First-principles data

* erbium manganese germanide ErMnGe in Pnma, orthorhombic, (101)-oriented surface: r²SCAN (remark: on (101), N next to Er, H to Er and Mn) DFT-r2SCAN reaction barrier for NH3 dissociation from the adsorbed molecular precursor 0.69 eV, adsorption energy ΔE_ads of NH3 dissociated into neighboring fragments, calculated with r2SCAN -2.35 eV, transition-state (TS) energy for NH3 splitting at the r2SCAN level -0.451 eV
* Sc5AsS4(010) in Immm, orthorhombic: r²SCAN (remark: on (010), N next to Sc, H to As and Sc) DFT-r2SCAN reaction barrier for NH3 dissociation from the adsorbed molecular precursor 1.68 eV, r2SCAN NH3(g) dissociative chemisorption barrier 0.75 eV, transition-state (TS) energy for NH3 splitting at the r2SCAN level 0.748 eV
* lanthanum copper silicide LaCu5Si3 in Cmcm, orthorhombic, (113)-oriented surface: r²SCAN (remark: on (113), next to Cu and La) DFT-r2SCAN reaction barrier for NH3 dissociation from the adsorbed molecular precursor 1.30 eV, r2SCAN NH3(g) dissociative chemisorption barrier 0.27 eV, transition-state (TS) energy for NH3 splitting at the r2SCAN level 0.268 eV
* Fe2Si in P-3m1, (0001) surface: r²SCAN (remark: on (0001), next to Fe) DFT-r2SCAN reaction barrier for NH3 dissociation from the adsorbed molecular precursor 1.45 eV, r2SCAN NH3(g) dissociative chemisorption barrier 0.40 eV, adsorption energy ΔE_ads of NH3 dissociated into neighboring fragments, calculated with r2SCAN -0.29 eV, transition-state (TS) energy for NH3 splitting at the r2SCAN level 0.404 eV
* spinel zinc chromite(100): r²SCAN (remark: on (100), N next to Cr, H to O) DFT-r2SCAN reaction barrier for NH3 dissociation from the adsorbed molecular precursor 1.29 eV, transition-state (TS) energy for NH3 splitting at the r2SCAN level -0.166 eV
* hafnium niobium nitride Hf5NbN6 in C2/m, monoclinic, (10-1)-oriented surface: r²SCAN (remark: on (10−1), N next to Hf, H to Hf and N) DFT-r2SCAN reaction barrier for NH3 dissociation from the adsorbed molecular precursor 0.85 eV, transition-state (TS) energy for NH3 splitting at the r2SCAN level -0.258 eV
* UFeGa5 intermetallic in P4/mmm, tetragonal, (001)-oriented surface: r²SCAN (remark: on (001), next to Fe) DFT-r2SCAN reaction barrier for NH3 dissociation from the adsorbed molecular precursor 1.29 eV, r2SCAN NH3(g) dissociative chemisorption barrier 0.43 eV, transition-state (TS) energy for NH3 splitting at the r2SCAN level 0.432 eV
* B33 HfNi in Cmcm, (010) surface: r²SCAN (remark: on (010), N next to Hf, H to Hf and Ni) DFT-r2SCAN reaction barrier for NH3 dissociation from the adsorbed molecular precursor 0.68 eV, adsorption energy ΔE_ads of NH3 dissociated into neighboring fragments, calculated with r2SCAN -2.37 eV, transition-state (TS) energy for NH3 splitting at the r2SCAN level -0.425 eV
* barium zinc silicide Ba2Zn3Si in Fmmm, orthorhombic, (111)-oriented surface: r²SCAN (remark: on (111), nearest to Ba and Si) DFT-r2SCAN reaction barrier for NH3 dissociation from the adsorbed molecular precursor 0.90 eV, r2SCAN NH3(g) dissociative chemisorption barrier 0.31 eV, transition-state (TS) energy for NH3 splitting at the r2SCAN level 0.307 eV